First-principles data

## BC2Li3 (space group C2/m)
r2SCAN results
E_form: -0.20 eV per atom

## As2CdSi7 (space group I-4m2)
r2SCAN+rVV10 results
net magnetic moment μ: 0.00 μB per atom

## Cl6KV (space group R-3)
a fit to the RPA's screening (on r2SCAN's bands) results
screening wave vector: 1.22 Å⁻¹

## CoTe3 (space group Pnnm)
r2SCAN+rVV10 results
net magnetic moment μ: 0.00 μB per atom

## C12H14BN (space group P1)
HSE06 results
calculated E_gap: 2.18 eV

## Al2Sb4SnZn (space group I-42m)
r2SCAN results
compression modulus: 52 GPa

## FSiY (space group P4/nmm)
r2SCAN results
crystallographic density D_x: 4.22 g/cc
ΔE vs. competing phases: 313 meV/atom
E_coh: 5.32 eV per atom
total density of states (TDOS) at E_F: 0.43 per eV per atom

## PtAuInBi (space group P-6m2)
r2SCAN results
resistivity–mean free path product: 14.2 10⁻¹⁶ Ω m²
ρλ along the best axis: 11.3 10⁻¹⁶ Ω m²
resistivity–mean free path product along the least favorable axis: 29.4 10⁻¹⁶ Ω m²
transport spin polarisation P_t (negative for minority spin): 0.00 %